First-principles data

Q: What does DFT-PBEsol give for ScTaV2Re2 (Imm2)?
A: The density of states within about 0.2 eV of the Fermi level is 0.457 states/eV per atom.

Q: What does RPBE give for lutetium monosulfide (F-43m)?
A: The density of states within about 0.2 eV of the Fermi level is 0.510 states/eV per atom, the mean Fermi velocity is 5.856 10⁵ m/s and the energy relative to the rocksalt structure is 309.5 meV/atom.